Computed values

Cs1 Ge1 I1 O6 (P312) by mBEEF => enthalpy of formation -1.31 eV per atom
Ba1 Co1 P2 Pt1 (I-4m2) by HSE06 => enthalpy of formation -0.86 eV per atom
Al1 Cl2 I1 (C2/m) by LDA (remark: without LO-TO splitting) => highest phonon wavenumber at q = 0 (without LO–TO splitting) 544 cm^-1
Nb2 Ta3 (C2/m) by SevenNet-0 (machine-learned potential) => min. optical phonon freq. at Γ (imag. as negative) 59.66 cm^-1
Br5 Cl1 Pb2 Sr1 (Cm) by PBEsol => GH 5.38 GPa, Hill Young's modulus EH 13.90 GPa, Poisson's ratio (Voigt–Reuss–Hill average) 0.292, speed of sound (longitudinal, polycrystalline) 1.885 km/s, transverse elastic wave velocity in the polycrystal 1.021 km/s
Ca2 Ge2 Ni1 Rh1 (P-4m2) by HISS => average volume per atom 19.8 Å³/atom
S1 Se1 (P1), (010)-plane biaxial strain: +3% by rVV10 (remark: doubtful: it relaxed to a cell whose proportions differ from the given one's by over 8%) => min. optical phonon freq. at Γ (imag. as negative) 68.74 cm^-1
CoB2 (Pmmn) by PBEsol+DMFT => highest long-lived on-site d-electron moment in the paramagnetic (PM) phase 0.139 μ_B, maximum equal-time d-shell moment 1.420 μ_B, quasiparticle mass renormalisation 1.189
Au1 Mg2 Rh1 (P4/mmm) by PBEsol => incompressibility 114 GPa
C1 Hf2 Se1 (R3m) by AM05 (remark: doubtful: it includes the strain energy of another functional's geometry) => enthalpy of formation -1.24 eV per atom
ε-TaN (P-62m), at 8 GPa by HSE06 (remark: without LO-TO splitting) => highest phonon wavenumber at q = 0 (without LO–TO splitting) 742 cm^-1
Y3AuAl3Si2 (P-62m) by PBEsol (remark: without LO-TO splitting) => highest phonon wavenumber at q = 0 (without LO–TO splitting) 306 cm^-1